Computed values

BiCa$_{4}$Se$_{2}$I [I4/mmm] | DFT-LDA | C13: 14.48 GPa | C33: 95.57 GPa | C44: 21.11 GPa | ν (Hill average): 0.229 | longitudinal acoustic velocity (polycrystalline average): 4.150 km s⁻¹ | shear sound speed (polycrystalline): 2.460 km s⁻¹
tetragonal YC2 [I4/mmm], -1% biaxial strain in the (001) plane | rev-vdW-DF2 | density of electronic states g(E) within roughly 0.2 eV on either side of the Fermi level: 0.256 states/eV per atom | mean Fermi speed: 9.308 10⁵ m/s | energy difference ΔE with respect to the unstrained lattice: 2.401 meV atom⁻¹ | average of the two in-plane principal stresses (tension taken as positive): -2.837 GPa
IrRuMnNb [F-43m], (111) in-plane biaxial strain of +1% | PBEsol+DMFT | largest paramagnetic-state d-shell local moment at long times: 3.925 Bohr magnetons | largest unscreened (instantaneous) d-shell local moment: 4.030 Bohr magnetons
AlAuS$_{2}$ [R-3m] | TASK | conduction-band effective mass: 0.36 m₀
L21 Rh$_{2}$MnGe | DFT (PBEsol) | average volume per atom: 13.5 Å³ per atom
ordered In$_{0.5}$Ga$_{0.5}$P$_{0.5}$Sb$_{0.5}$ [P3m1], +2.25% [0001]/[1-100] shear strain | HISS | theoretical direct gap E$_{g}$,dir: 0.930 eV | energy difference ΔE with respect to the unstrained lattice: 1.297 meV atom⁻¹ | shear stress: 0.693 GPa
ordered Hf$_{0.5}$Zr$_{0.5}$S$_{0.5}$SeTe$_{0.5}$ [P1] | rVV10 | B$_{0}$: 31 GPa
InAlGe2 [P4/mmm] | BEEF-vdW | density of electronic states g(E) within roughly 0.2 eV on either side of the Fermi level: 0.414 states/eV per atom | mean Fermi speed: 9.792 10⁵ m/s
LiAg$_{2}$Sb [P6$_{3}$/mmc] | PET-OMat-S (machine-learned potential) | C44: 6.83 GPa | max. Γ phonon freq. (computed cell): 345.9 1/cm | ν (Hill average): 0.353 | longitudinal acoustic velocity (polycrystalline average): 3.229 km s⁻¹ | shear sound speed (polycrystalline): 1.537 km s⁻¹ | θ$_{D}$ from the mean sound velocity: 187.4 K
Ru$_{4}$FeMnTi$_{2}$ [I4/mmm] | DFT (PBEsol) | B$_{0}$: 235 GPa
tetragonal Nb$_{4}$N$_{3}$ | r2SCAN+D3(BJ)-ATM+SOC | density of electronic states g(E) within roughly 0.2 eV on either side of the Fermi level: 0.361 states/eV per atom
Ba$_{2}$N$_{2}$Br [C2/c], uniaxially strained by -2.4% along [100] | HISS | theoretical E$_{gap}$: 0.00 eV
platinum(II) sulfide [P4$_{2}$/m], (001) in-plane biaxial strain of +1.5% | DFT (PBEsol) (remark: without LO-TO splitting) | top zone-centre optical mode: 444 1/cm
Nb3FeRh2 [P4/mmm] | PBEsol+DMFT | largest paramagnetic-state d-shell local moment at long times: 0.567 Bohr magnetons | largest unscreened (instantaneous) d-shell local moment: 1.831 Bohr magnetons | quasiparticle mass enhancement 1/Z: 1.347
InAg$_{2}$Hf [Fm-3m] | PET-OMAD-S (machine-learned potential) (remark: without LO-TO splitting) | top zone-centre optical mode: 141 1/cm
wurtzite indium antimonide [P6$_{3}$mc], +1.5% [0001] uniaxial strain, lateral dimensions fixed | DFT (PBEsol) | energy difference ΔE with respect to the unstrained lattice: 2.021 meV atom⁻¹ | tension-positive uniaxial stress: 1.233 GPa
HgSnCs$_{2}$Br$_{6}$ [R-3] | SCAN | orientationally averaged effective hole mass (harmonic average): 0.449 m₀
ordered KNa$_{0.5}$Li$_{0.5}$S [P-4m2] | r2SCAN meta-GGA | average lattice thermal conductivity at 300 K: 1.418 W/mK | phonon thermal conductivity perpendicular to the c-axis at 300 K: 1.445 W/mK | lattice thermal conductivity κ$_{L}$ along c at 300 K: 1.365 W/mK | average lattice thermal conductivity of the isotopically pure crystal at 300 K: 1.421 W/mK
PbCs$_{2}$Se$_{2}$O$_{8}$ [R-3m], keeping the Rb$_{2}$PbSe$_{2}$O$_{8}$ lattice | DFT (PBEsol) | theoretical direct gap E$_{g}$,dir: 4.057 eV
AlGa$_{3}$NAs$_{3}$ [Pmm2] | MACE-MPA-0 (machine-learned potential) | average volume per atom: 19.7 Å³ per atom
SnZnCu$_{2}$Se$_{3}$Te [Cm], (001) in-plane biaxial strain of +1.2% | r2SCAN meta-GGA | average volume per atom: 24.7 Å³ per atom
RhTi [Cmcm], keeping the VRh lattice | DFT (PBEsol) | e-ph coupling constant: 0.589 | electron mean free path (EMFP) at 300 K: 4.431 nm
Hg4S2SeTe [P-4m2] | r2SCAN meta-GGA | ρ: 7.641 g/cm³ | ⟨d$_{NN}$⟩: 2.631 Å | cell parameter a: 4.364 Å | c lattice constant: 12.24 Å | Hg-site bond length averaged over the 4 nearest neighbours: 2.668 Å
Cd$_{2}$MgS$_{2}$Se [I-4m2], (001) in-plane biaxial strain of +2.4% | r2SCAN meta-GGA | average volume per atom: 25.7 Å³ per atom